| Compound | System | Functional | Remark | A_iso(²⁹Si) [MHz] | Axial component b of the ²⁹Si hyperfine tensor (A∥ = a + 2b) [MHz] |
|---|---|---|---|---|---|
| silicon-I | In–Au defect pair (In_Si–Au_Si), charge 0, spin 1, about C3v symmetry, nucleus: Si with 3 Si at 2.34 to 2.36 Å and 1 Au at 2.40 Å, 2.4 Å from the atom with the most spin, mean of 3 alike | DD-PBE0 on HSE06 geometries | the ground state is unsure; the isotropic part lacks core polarization | -30.8 | -13.3 |